DFT results

[r²SCAN with HSE06 band edges] chalcopyrite BeSnAs₂, Snᵢ center (remark: further charges may be stable): (2+/3+) CTL above the VBM = 0.29 eV, (2+/3+) CTL below the CBM = 1.04 eV, (0/2+) CTL above the VBM = 0.47 eV, (0/2+) CTL below the CBM = 0.87 eV